Simulation summary

Crystal	Space group	System	Functional	Result
LaScPt	P4/nmm	-	r²SCAN	ρλ along the worst axis 16.2 ×10⁻¹⁶ Ω m²
Ba4ZnTiTa2O12	P4/mmm	-	HSE06	calculated bandgap energy 2.84 eV
Tm-Au-In compound Tm2Au2In	P4/mbm	-	r²SCAN	N(EF) including spin-orbit coupling 0.53 per eV per atom
EuPd2Pt3	P6/mmm	-	r²SCAN	total magnetic moment per atom 0.00 Bohr magnetons per atom
Ru2Be3	P4/mbm	-	r²SCAN	mean Ru Bader volume 21.7 Å3; mean Be Bader volume 2.1 Å3
Sc2MgMo	Pmmm	-	r²SCAN	average interband contribution to Im(ε) in the 800–2500 nm range 39
sodium gallium rhodium oxide (Na3GaRh2O6)	C2/m	-	r²SCAN shifted to the HSE06 gap	direct absorption onset at α = 1 μm⁻¹ 3.86 eV; calculated E_onset − Eg 0.10 eV; direct absorption onset at α = 10 μm⁻¹ 4.34 eV; direct absorption coefficient at 589 nm 0.00 per μm; η_max of an ideal 0.5 μm thick solar cell (direct transitions only) 0.2 %
LaAsO3	R3m	-	r²SCAN shifted to the HSE06 gap	direct absorption onset at α = 1 μm⁻¹ 5.50 eV; calculated E_onset − Eg 0.20 eV; direct absorption onset at α = 10 μm⁻¹ 5.56 eV; direct absorption coefficient at 589 nm 0.00 per μm; η_max of an ideal 0.5 μm thick solar cell (direct transitions only) 0.0 %
C21H21ClO3Sn	R3	-	r²SCAN+rVV10	electron density-of-states effective mass 1.4 m0; effective density of states in the conduction band at 300 K 4e+19 cm⁻³; spacing of the two lowest CBs 0.45 eV; hole effective mass mh* 29 m0; valence band DOS mass 16 m0; valence band effective density of states Nv at 300 K 1.7e+21 cm⁻³
BaYGa2	P4/mmm	-	r²SCAN	mean Ba Bader volume 29.2 Å3; mean Y Bader volume 17.7 Å3; mean Ga Bader volume 32.1 Å3
Sr3MgSiN4	Pnna	-	r²SCAN	electron density-of-states effective mass 0.41 m0; effective density of states in the conduction band at 300 K 6.6e+18 cm⁻³; spacing of the two lowest CBs 0.48 eV; hole effective mass mh* 2.5 m0; valence band DOS mass 5.4 m0; valence band effective density of states Nv at 300 K 3.2e+20 cm⁻³
magnesium vanadium oxide (Mg4VO5)	I4/m	-	r²SCAN+U shifted to the HSE06 gap	long-wavelength refractive index 1.80; electronic dielectric constant 3.25; n at 589 nm 1.83; birefringence Δn at long wavelengths 0.028; birefringence Δn at 589 nm 0.034; V-number 47
Eu-Pd-Al compound EuPd3Al2	P6/mmm	-	r²SCAN	⟨q_Bader⟩(Eu) 1.36 e; ⟨q_Bader⟩(Pd) -1.50 e; ⟨q_Bader⟩(Al) 1.57 e
Ca3CuIn3Sn2	P-62m	-	r²SCAN	imaginary dielectric function ε2 (interband only) at 0.5 eV 11; imaginary dielectric function ε2 (interband only) at 0.75 eV 16; imaginary dielectric function ε2 (interband only) at 1 eV 51; imaginary dielectric function ε2 (interband only) at 1.25 eV 47; imaginary dielectric function ε2 (interband only) at 1.5 eV 27; imaginary dielectric function ε2 (interband only) at 2 eV 26
thallium indium chloride (Tl2InCl3)	Cmcm	-	r²SCAN+rVV10 shifted to the HSE06 gap	direct absorption onset at α = 1 μm⁻¹ 2.97 eV; calculated E_onset − Eg 0.01 eV; direct absorption onset at α = 10 μm⁻¹ 3.17 eV; direct absorption coefficient at 589 nm 0.00 per μm; η_max of an ideal 0.5 μm thick solar cell (direct transitions only) 4.9 %
Hf-Rh-Ir-Al compound Hf3RhIr2Al3	P-62m	-	r²SCAN	formation energy -0.98 eV per atom
Ag-Ga-Sn compound Ag2Ga3Sn	Cmcm	-	r²SCAN	mean Ag Bader volume 19.1 Å3; mean Ga Bader volume 17.8 Å3; mean Sn Bader volume 24.1 Å3
Ir-In-Ga compound Ir2InGa2	P4/mbm	Mössbauer hyperfine parameters of 193Ir	r²SCAN	Ir isomer shift relative to Ir metal -0.53 mm/s
dirhodium trioxide(II)	-	-	r²SCAN	second-order elastic constant C11 427 GPa; second-order elastic constant C12 160 GPa; second-order elastic constant C13 152 GPa; second-order elastic constant C22 424 GPa; second-order elastic constant C23 230 GPa; second-order elastic constant C33 439 GPa
Ti-Nb-Pt compound Ti6Nb5Pt	Immm	-	r²SCAN	real part of the relative permittivity at 633 nm -6.0; imaginary part of the relative permittivity at 633 nm 23
magnesium indium nitride (Mg3InN)	Pm-3m	-	r²SCAN	optical reflectivity R at 450 nm 39 %; optical reflectivity R at 550 nm 57 %; optical reflectivity R at 633 nm 71 %; optical reflectivity R at 650 nm 71 %
S	Cc	-	r²SCAN+rVV10	per-atom electron population of the occupied S(3p) states 4.1; barycentre of the filled part of the S 3p band referenced to the valence band edge Ev -3.56 eV
scandium iron tin carbide (Sc2FeSnC)	P4/mmm	-	r²SCAN	N(EF) including spin-orbit coupling 0.33 per eV per atom
strontium tantalum molybdenum oxide (Sr2TaMoO6)	P21/c	-	r²SCAN+U	electron density-of-states effective mass 1.7 m0; effective density of states in the conduction band at 300 K 5.5e+19 cm⁻³; separation between the lowest conduction band and the next one of the same spin 0.47 eV; hole effective mass mh* 2.4 m0; valence band DOS mass 4.1 m0; valence band effective density of states Nv at 300 K 2.1e+20 cm⁻³